Crystal; Method; Remark; Result
NbSb2(20-1)/CaMg2N2(0001) junction; r2SCAN+rVV10; -; "shortest distance across 2.95 Å; interface dipole 1.62 eV"
TiN(001) deposited on ThO2(111); r2SCAN+rVV10; -; spacing 2.22 Å
film of TaN(11-20) (P-6m2) on ZrS2(0001); r2SCAN+rVV10 with HSE06 band edges; this method failed a lab check: a barrier's change between two metals on one substrate; "electron barrier 0.20 eV; hole barrier 1.47 eV"
Cmcm TaB(010) on F-43m GaN(100); r2SCAN+rVV10; -; "shortest distance across 2.11 Å; interface dipole -2.92 eV"
La2Si2O7(001)/FeAs2(010) junction; r2SCAN+rVV10; -; "work of separation 0.53 J/m²; shortest distance across 1.88 Å; interface dipole -1.58 eV"
film of PtTe2(0001) on MgAl2C2(0001); r2SCAN+rVV10 with HSE06 band edges; this method failed a lab check: a barrier's change between two metals on one substrate; "electron barrier 2.18 eV; hole barrier 0.35 eV"
Ge0.5625Si0.4375/Ge0.9375Si0.0625 heterostructure, strained to Ge0.9375Si0.0625 (001); HSE06 + spin-orbit coupling; -; "electron barrier from the first layer into the second 0.267 eV; hole barrier from the first layer into the second -0.225 eV; calculated first layer's gap 0.740 eV; calculated second layer's gap 0.783 eV"
crystalline NbRu/Al2O3 stack; r²SCAN; a learned potential made the glass; "work function of the parted electrode 4.090 eV; unrelaxed work of separation 3.149 J/m²"
ErSi on O-terminated diamond(110); r2SCAN with HSE06 band edges; "this method failed its lab check; 4f levels left out"; "electron barrier 2.68 eV; hole barrier 2.62 eV"
In0.5625Al0.4375As/AlAs0.6875Sb0.3125 on GaAs0.5Sb0.5(001); HSE06 + spin-orbit coupling; -; "electron barrier from the first layer into the second 0.356 eV; hole barrier from the first layer into the second -0.122 eV; calculated first layer's gap 1.295 eV; calculated second layer's gap 1.529 eV"
CuZn(110) deposited on LaInO3(100); r2SCAN+rVV10 with HSE06 band edges; -; electron barrier 1.67 eV
AlSb0.625As0.375/Al0.75Ga0.25As0.1875Sb0.8125 heterostructure, strained to GaSb (001); HSE06 + spin-orbit coupling; -; "electron barrier from the first layer into the second 0.173 eV; hole barrier from the first layer into the second -0.150 eV; calculated first layer's gap 1.326 eV; calculated second layer's gap 1.349 eV"
GdSb(100)/BaCl2(100) junction; r2SCAN+rVV10; -; "shortest distance across 2.75 Å; interface dipole 0.40 eV"
Ag on InAlP2(110); r2SCAN with HSE06 band edges; "this method failed a lab check: a barrier's change between two contacts on one III–V crystal; this method failed a lab check: a barrier's change between two nitrides or other such compounds on Si or Ge"; "electron barrier 1.41 eV; hole barrier 0.83 eV"
NbGa3(001)/AlAs(100) junction; r2SCAN+rVV10; this method failed a lab check: work of separation; work of separation 1.85 J/m²
IrO2(100)/ThNi2(10-11) junction; r2SCAN+rVV10; -; "work of separation 4.53 J/m²; shortest distance across 1.88 Å; contact potential 2.76 eV"